Computed values

Q: What does HISS give for Ga on Si's site next to a vacancy of Si in zinc-blende SiGe (F-43m) (an ordered alloy, net spin 0 μB at charge -1 and 1 μB at charge -2) (remark: the same atoms are lower as another defect; the spin is unsure; the pair isn't bound at some charges)?
A: The mass-weighted atomic displacement between the relaxed -1 and -2 charge states is 2.53 amu^½ Å and the largest atom displacement on changing charge state, -1/-2 is 0.13 Å.

Q: What does B2GP-PLYP-D3(BJ)//ωB97X-D3(BJ) give for gaseous WHF⁻ (quartet, anion of: fluorohydridotungsten) (remark: a ground state's spin is unsure)?
A: The ΔE$_{elec}$(sextet − quartet) is 0.13 eV.

Q: What does rev-vdW-DF2 give for the reaction CHOH* → COH* + H* on Co/Si-terminated CoSi2(110)?
A: The carbon-hydrogen distance in the activated complex (bond being broken) is 1.63 Å, the magnitude of the TS imaginary frequency with the slab atoms held fixed is 656 cm^-1, the net QTAIM charge on the adsorbate in the transition state is -0.66 e and the zero-point energy correction to the forward activation energy is -0.13 eV.

Task: estimate the ωB97M-V//ωB97X-D3(BJ) result for gaseous TaS (name: tantalum monosulfide) (remark: a ground state's spin is unsure).
Answer: spin degeneracy of the electronic ground state 2

Q: What does PBEsol ΔSCF on r²SCAN+rVV10 geometries give for a C atom (in C2H6N; bonded to 3 H and N; C-N 1.45 Å) of the adsorbed product of the step Hf(NMe2)4 → Hf(NMe2)3* + NMe2* on clean (10$\bar{1}$0) surface of wurtzite ZnO (adsorbed at an areal density of 0.75/nm²) (remark: not checked against measurements; the product may have lower forms)?
A: The ΔE$_{B}$(C 1s) vs. C bonded to 3 H and 1 N in Hf(NMe2)4(g) is -1.05 eV.

Task: estimate the r²SCAN+rVV10 result for an O atom (bonded to C, and to Si of the surface) of intact adsorbed CO2 on bare NiSi(010), in the setting Pnma, whose b is the shortest axis (coverage 0.89 per nm²) (remark: the thin slab distorts; the surface is metastable, as it has a lower form).
Answer: O–C bond length 1.39 Å, O–Si bond length to the surface 1.68 Å and vertical offset Δz from the highest non-H atom of the pre-adsorption surface 1.5 Å

Q: What does scalar-relativistic PBE0 give for an isolated neutral Li–Mo atom pair (lowest-energy state found, with respect to the isolated atoms) (remark: not checked against measurements)?
A: The interaction energy at a separation of 0.8 Å is 66.74 eV, the interaction energy at a separation of 0.9 Å is 42.61 eV, the interaction energy at a separation of 1 Å is 27.38 eV, the interaction energy at a separation of 1.1 Å is 17.86 eV, the interaction energy at a separation of 1.2 Å is 11.93 eV and the interaction energy at a separation of 1.3 Å is 8.281 eV.

Task: estimate the RPBE//rev-vdW-DF2 result for cleavage of fluorine from surface-bound CCCC(CF$_{2}$)O, with CCCC(CF)O and F both staying adsorbed, on θ-CuAl$_{2}$(001) terminated by aluminum.
Answer: E$_{TS}$ − E$_{IS}$, with the adsorbed reactant as initial state 0.55 eV

Q: What does HSE06 give for a Si dangling bond (backed by three Si, a model of the Pb1 centre) near the interface of Si4O5N2 on Si(001) (1.1 Å into the Si from interface 2, Fermi level at the VBM of Si, against H2 molecules) (remark: one site in one model; not checked against measurements)?
A: The formation energy starting from the H-saturated site, charge state q = +1 is 0.94 eV, the formation energy starting from the H-saturated site, charge state q = 0 is 1.06 eV and the formation energy starting from the H-saturated site, charge state q = -1 is 2.19 eV.

Task: estimate the LAK result for Li2AgIn (F-43m) (r2SCAN structure).
Answer: ρ₀λ figure of merit in the constant-mean-free-path approximation 9.69 ×10⁻¹⁶ Ω m²

Q: What does HSE06 on r²SCAN+rVV10 geometries give for antipolar Pbca-Hf$_{0.5}$Zr$_{0.5}$O$_{2}$ with 6.25% of the host cations replaced by lanthanum and 1.56% of the oxygen sites left vacant to compensate (on a (001) polar-phase template at -1% epitaxial strain, in its own energetically favored orientation, one Hf$_{15}$Zr$_{15}$La$_{2}$O$_{63}$ quasirandom configuration) (remark: not checked against measurements)?
A: The ΔE vs. polar Pca21 film is -10.1 meV per formula unit.

Q: What does rev-vdW-DF2 on r²SCAN+rVV10 geometries give for one H2 molecule in amorphous SiOCN with 11% H (modelled as Si40O40N18C10H14) (at one cell's bottleneck, in a ring of 8 Si, 2 C, 1 N and 5 O atoms, centred 2.1 Å from the nearest atom of the undisturbed glass, closest contact H to O 2.16 Å) (remark: not checked against measurements; the glass is a bond-switching model)?
A: The E$_{TS}$ − E$_{gas}$ for permeation (TS: highest point of the easiest path through the glass, gas: free-gas reference state) is 0.39 eV and the diffusion activation energy E$_{D}$ (maximum along the most favourable pathway through the glass, measured from the most stable site) is 0.54 eV.